Computed values

compound  space group  case  observed  theory  result
Fe$_5$Al$_3$B$_2$  P4/mbm  -  -  PBEsol  lattice parameter a 8.558 Å; unit-cell parameter c 2.772 Å
YbNi2B2C  I4/mmm  -  a = 3.474 Å (298 K)  r2SCAN  lattice parameter a 3.496 Å; unit-cell parameter c 10.35 Å; D$_{calc}$ 8.506 g/cm^3; mean distance to the closest neighbouring atom 1.842 Å; closest atom–atom distance 1.481 Å
CuGa$_4$Al  I4/mcm  Al-site In, 1 in 4  -  r2SCAN  lattice parameter a 6.315 Å; unit-cell parameter c 10.15 Å; avg. dopant–NN distance (10 neighbors) 2.831 Å; volume change per atom 2.816 %
Hf$_2$CuGe  -  (010) film, about 8 Å thick (on the ordered crystal's own axes)  -  PBEsol  lattice parameter a 5.308 Å; unit-cell parameter b 7.435 Å; mean distance to the closest neighbouring atom 2.524 Å; thickness d from the bottommost to the topmost atom 5.976 Å
TiPd$_2$Sn  -  (100) film, about 8 Å thick ({110} on the underlying tetragonal axes)  -  PBEsol  lattice parameter a 4.253 Å; unit-cell parameter b 7.148 Å; mean distance to the closest neighbouring atom 2.698 Å; thickness d from the bottommost to the topmost atom 6.702 Å
Y$_3$ScO$_6$  R$\bar{3}$  -  -  r2SCAN  lattice parameter a 9.451 Å; unit-cell parameter c 10.97 Å
Sc$_6$MoO$_{12}$  R$\bar{3}$  -  -  HSE06  lattice parameter a 9.216 Å; unit-cell parameter c 8.715 Å
Mn$_5$Co$_6$Si  Immm  -  -  PBEsol  lattice parameter a 3.954 Å; unit-cell parameter b 5.606 Å; unit-cell parameter c 11.88 Å; D$_{calc}$ 8.277 g/cm^3; mean distance to the closest neighbouring atom 2.416 Å; closest atom–atom distance 2.412 Å